* cleavage of chlorine from surface-bound Ta(CH3)3Cl, with Ta(CH3)3 and Cl both staying adsorbed, on Al3Ta(110) terminated by aluminum: rev-vdW-DF2 (remark: this method puts whole depositions too far uphill) ΔE_r (each adsorbed species calculated separately) 0.33 eV